Hf5Co (P4/mmm) | BEEF-vdW | bulk modulus 119 GPa
Sc3Ru2Si (P4/mmm) | HISS | theoretical band gap 0.00 eV
TaIrAuNi (I-4m2) | MACE-MPA-0 (machine-learned potential) | elastic constant C44 105.2 GPa | Poisson's ratio (Hill average) 0.335 | longitudinal speed of sound in a polycrystal 4.542 km/s | transverse speed of sound in a polycrystal 2.262 km/s | elastic Debye temperature 306.7 K
CdMg4S4Se (I-4m2), -1.5% biaxial strain in the (110) plane | r2SCAN meta-GGA | volume 23.7 Å³ per atom